Compound & Symmetry & Case & Theory & Remark & Result \\
\hline
CsF$_6$MgMnRb & Pmmm & - & RS-DDH & - & calculated bandgap 7.71 eV \\
SrRhCoAs2 & I-4m2 & - & TM & - & density of states within about 0.2 eV of the Fermi energy 0.710 states/eV per atom \\
AlB$_2$BiO$_6$ & C2 & zinc dopant on an aluminum site, substituted fraction x = 1/4 & DFT (r2SCAN) & - & total spin moment per cell 1 Bohr magnetons; largest atomic spin magnetic moment 0.197 Bohr magnetons \\
Ir3Co4Pt & P4mm & - & PET-OMat-S (machine-learned potential) & without LO-TO splitting & highest Γ-point phonon frequency 249 1/cm \\
Pd$_3$Ti$_5$ & P4/mmm & (110) facet, 8.2 Å thick film & DFT (PBEsol) & - & work function 4.09 eV \\
As$_2$MnPdSr & I$\bar{4}$m2 & (100) facet, 4.2 Å thick film & LDA+SOC & - & electron affinity χ 4.63 eV \\
ordered Sc$_{0.875}$In$_{0.125}$N & Pmmm & - & hybrid DFT (HSE06) & - & calculated widest gap in the density of states around E$_F$ 1.308 eV; calculated energy of the lowest unoccupied state relative to the highest occupied state 1.308 eV \\
AgAl$_2$MgPd & P$\bar{1}$ & - & rSCAN & doubtful: it includes the strain energy of another functional's geometry & formation energy from the elements -0.38 eV atom⁻¹ \\
CuGd$_2$O$_4$ & I4/mmm & (100) facet, 7.7 Å thick film & DFT (r2SCAN) & doubtful: it includes the strain energy of another functional's geometry & γ$_{surf}$ 1.30 J m-2 \\
AlCu$_3$ & C2/m & - & DFT (r2SCAN) & doubtful: the k-mesh, or the interpolation on it, may be too coarse & density of states within about 0.4 eV of the Fermi energy 0.259 states/eV per atom \\
HfSb$_2$ & I4/mcm & (101) facet, 4.5 Å thick film & PET-OMat-S (machine-learned potential) & - & γ$_{surf}$ 0.80 J m-2 \\
Hf$_2$In$_3$Mg & Cmmm & (100) facet, 4.2 Å thick film & hybrid DFT (HSE06) & - & density of states within about 0.2 eV of the Fermi energy 0.737 states/eV per atom \\
CdK$_2$P$_2$Rb$_2$ & R$\bar{3}$m & - & MACE-MPA-0 (machine-learned potential) & - & atomic volume 38.8 A^3/atom \\
MgO$_6$Si$_2$Sn & R3 & two-dimensional structure, 2L & PBEsol+D3(BJ) & doubtful & electron affinity χ 0.88 eV \\
Zr5Fe4Rh & P4/mmm & (110) surface, 4.5 Å film & PBEsol+DMFT & - & largest screened d-shell local moment in the paramagnetic phase 1.020 Bohr magnetons; largest instantaneous d-shell moment m$_{inst}$ 2.009 Bohr magnetons; quasiparticle mass renormalization 1.815 \\
C$_6$NbZr$_5$ & C2/m & - & DFT (PBEsol) & - & formation energy from the elements -0.90 eV atom⁻¹ \\